| compound | system | functional | new Br–Ni bond length in the product [Å] |
|---|---|---|---|
| NiCl2(10-14) facet | ligand transfer Cl* + BBr3 → Br* + BClBr2, which hands Br to a top Ni atom (originally bonded to 5 Cl), surface unit cell of 1.44 nm² | r²SCAN+rVV10 | 2.43 |